First-principles data

At the RPBE level, diffusion of the Si vacancy along the coincidence interface of tetragonal MoSi2(110) with N-terminated WC-type TaN(0001) (lattices matched 4:9 by surface cells, in-plane rotation 0.1°, TaN lattice strained to fit by 2.8% and 2.5%) (remark: the same calculation in r2SCAN missed its lab check; an idealized interface) shows an E_segr vs the same defect in bulk MoSi2 (<0 = bound) of -1.60 eV.
According to RPBE, diffusion of the Si self-interstitial along the coincidence interface of tetragonal MoSi2(110) with N-terminated TiN(111) (lattices matched 4:9 by surface cells, in-plane rotation 0.1°, TiN lattice strained to fit by 0.9% and 0.6%) (remark: the same calculation in r2SCAN missed its lab check; an idealized interface) has an E_segr vs the same defect in bulk MoSi2 (<0 = bound) of -5.44 eV.
At the GGA-PBEsol level, diffusion of the Si self-interstitial along the coincidence interface of tetragonal MoSi2(110) with bcc Ta(110) (matched at 3:7 surface cells, rotated by 24.7°, Ta strained by 1.4% and -3.1%) (remark: the same calculation in r2SCAN missed its lab check; an idealized interface) shows an E_segr vs the same defect in bulk MoSi2 (<0 = bound) of -3.79 eV.
At the RPBE level, diffusion of the Mo self-interstitial along the coincidence interface of tetragonal MoSi2(110) with Ti(0001) (surface cell ratio 4:9, misorientation 0.1°, Ti strain ε1 = 2.8%, ε2 = 2.5%) (remark: the same calculation in r2SCAN missed its lab check; an idealized interface; metastable, as the host can rebuild around the defect) shows an E_segr vs the same defect in bulk MoSi2 (<0 = bound) of -5.04 eV.